Computed values

formula & system & theory & remark & result \\
\hline
BuNH2 adsorbed on amorphous SiO2 with 2.1 OSiMe3 and 2.1 OH per nm² & molecular adsorption, coverage 0.69 nm⁻² & r2SCAN+rVV10 & distant slab atoms move, so it may depend on the cell's size; one small patch, and a learned potential made the glass; the surface is metastable, as it has a lower form & shortest hydrogen bond donated by surface O-H groups, H···N distance 1.58 angstrom; largest change in C–N bond distance upon adsorption 0.011 angstrom \\
tetrahydrofuran adsorbed on hydroxylated α-Al2O3(0001), with 15.3 bridging OH per nm² & coverage 0.73 per nm², intact & r2SCAN+rVV10 & - & length of the shortest O-H···O H-bond, measured from the surface H atom to the acceptor 1.83 angstrom; largest C-C bond length change, adsorbed minus free molecule 0.018 angstrom \\